Calculated properties

r2SCAN+rVV10 run on Bi2InCs3 [Ibam, No. 72] finished: formation energy = -0.5 eV per atom
HSE06 run on SiO2 [Ia-3] finished: calculated band gap = 7.8 eV [lab value: SiO2 (quartz, P3121): band gap = 9.0 eV (approximate)]
AMSET without the carriers' screening of phonons (r2SCAN's bands fitted to HSE06's, with spin-orbit coupling) run on Hf2YCsTe6 [Cmc21, No. 36], temperature: 900, bands: hse06, carriers: holes, doping: 19 finished: Seebeck coefficient with 10¹⁹ holes per cm³ at 900 K by AMSET = 284 μV/K, peak power factor with holes at 900 K by AMSET = 4.6 μW/(cm K²), peak power factor with holes at 900 K by AMSET along the best axis = 7.1 μW/(cm K²), ratio of the best axis's peak power factor with holes at 900 K by AMSET to the worst axis's at that doping = 1000, peak figure of merit with holes at 900 K for an assumed lattice = 0.35
r2SCAN run on AlScTeO6 [P312, No. 149] finished: density = 5.04 g/cm³, energy above competing phases = 24 meV/atom, cohesive energy = 5.51 eV/atom
r2SCAN run on Pt2NiV [Pmmn, No. 59] finished: volume = 13 Å³ per atom
vdW-DF-cx run on MoW3Se8 [P-6m2, No. 187] finished: calculated least direct gap = 1.31 eV
r2SCAN+rVV10 run on PtSiS [P213, No. 198] finished: bulk modulus = 165 GPa
r2SCAN's bands fitted to HSE06's (with spin-orbit coupling) run on ScAgSe2 [P3m1, No. 156], temperature: 900, bands: hse06, carriers: electrons, doping: 19 finished: band gap of the bands used, in HSE06 with spin-orbit coupling = 1.92 eV